With HSE06, we obtain for C1 Nb1 [#194] a ΔH_f of -0.7 eV/atom. As measured, C1 Nb1 (cubic, Fm-3m) has a formation enthalpy of -141.4 kJ/mol (298 K).
With PET-MAD-S 1.6 (machine-learned potential), we obtain for Hg3 S7 Se1 Zn5 [#156] a volume of 22 A^3/atom.
With r²SCAN, we obtain for CoNi4Cu3 [P2/m] (+2% biaxial strain in the (001) plane, other dimensions held) a net magnetic moment μ of 0.5 μB per atom.
With mTASK, we obtain for Au2 Se2 Sr1 [#15] an average electron effective mass of 0.38 m_0.
Calculations on Cr1 Fe1 Ru2 Ta2 [#12] with r²SCAN (remark: doubtful) yield a net magnetic moment μ of 0.2 μB per atom.
With rVV10, we obtain for C12H4Cl4Se2S4 [#2] a ΔH_f of 0.1 eV/atom.
With rev-vdW-DF2, we obtain for F14 N2 Pd1 [#87] (+4.5% biaxial strain in the (001) plane, other dimensions held) a theoretical bandgap energy of 1.7 eV.
Calculations on Ga1 Si1 [#119] with PBEsol yield a density of electronic states g(E) within roughly 0.2 eV on either side of the Fermi level of 0.444 states/eV per atom and a Fermi velocity averaged over the Fermi surface of 11.47 10⁵ m/s.
With r2SCAN+D3(BJ)-ATM, we obtain for H8NC3Cl [#14] (-1.2% uniaxial strain along [010]) a total (electronic + ionic) dielectric constant of 4.
Calculations on Dy2 Pd3 Si4 Zn1 [#115] with r²SCAN yield a volume of 17 A^3/atom.
With PET-OMat-S (machine-learned potential), we obtain for Mn1 Ni3 S4 [#215] (remark: without LO-TO splitting) a highest optical phonon frequency at Γ of 427 cm-1.
Calculations on cubic GeTe [Fm-3m] (at 2 GPa) with r²SCAN yield a cell length a of 5.907 Å, a crystallographic density D_x of 6.453 g/cc, an average nearest-neighbor distance of 2.953 Å, a d_min(Ge–first shell) of 2.953 Å, a maximum first-shell bond length around germanium of 2.953 Å and a volumetric change of -3.467 %. Experiment gives GeTe (β, cubic, Fm-3m) at ambient pressure a density of 6.19 g/cm³. Experiment gives GeTe (β, rock-salt, Fm-3m) at ambient pressure a = 6.01 Å (high-temperature phase, stable above 630-700 K).
With MACE-MPA-0 (machine-learned potential), we obtain for Ca3 O6 Rh1 [#225] a lowest zone-center optical phonon frequency (negative if imaginary) of -226.2 cm-1.
With PBEsol, we obtain for Zn3Al3Si2TaO14 [P321] (remark: doubtful) a hole eff. mass (directional harmonic avg.) of 6.452 m_0.
With r²SCAN, we obtain for Cd1 Co2 Rh1 Sc4 [#166] a crystallographic density D_x of 6.047 g/cc, an average nearest-neighbor distance of 2.743 Å, a cell length a of 4.627 Å, a unit-cell edge length c of 22.79 Å and a ⟨d⟩ from the Cd site to its 8 NNs of 2.912 Å.
Calculations on In1 Mg5 [#38] with BLYP yield a density of electronic states g(E) within roughly 0.2 eV on either side of the Fermi level of 0.446 states/eV per atom.
Calculations on LuNi2TaO6 [R3] with r²SCAN yield a net magnetic moment μ of 0.0 μB per atom.
Calculations on Nb1 O9 Pb4 Ta1 [#158] with TPSS yield a theoretical minimum vertical band gap of 2.410 eV.
With AM05, we obtain for Nb10 Ta1 [#12] (at 5 GPa) a density of electronic states g(E) within roughly 0.4 eV on either side of the Fermi level of 1.374 states/eV per atom.
Calculations on C6H18Cr2N12 [R-3] with HSE06 yield a theoretical bandgap energy of 4.7 eV.
With r2SCAN+rVV10, we obtain for Al1 As1 Ga4 N6 [#146] a theoretical minimum vertical band gap of 1.829 eV.
With PBEsol, we obtain for Au1 Cs3 Ge4 [#59] (-1.5% uniaxial strain along [010], other dimensions held) an average electron effective mass of 0.93 m_0.
Calculations on Ti3Pt2NiSi3 [P3m1] with HSE06 (remark: doubtful: it includes the strain energy of another functional's geometry) yield a ΔH_f of -1.0 eV/atom.
With r²SCAN, we obtain for Al1 Pd2 Pt2 [#139] (+3% uniaxial strain along [100]) a volume of 15 A^3/atom.